Simulation summary

Calculations on a defect pair of a silver atom occupying a zinc lattice site and lithium at an interstitial site in wurtzite ZnO (P6$_{3}$mc) (charge +1, spin 1/2, about Cs symmetry, nucleus: Ag with 4 O at 2.03 to 2.38 Å and 1 Li at 2.60 Å, part of the defect and with the most spin) with PBEsol on HSE06 geometries (remark: transition-metal guests' couplings missed their lab check; the orbital term is left out, and may be large) yield a ¹⁰⁷Ag isotropic hyperfine parameter A$_{iso}$ of -78.3 MHz and a b(¹⁰⁷Ag) (A∥ = a + 2b) of -16.8 MHz.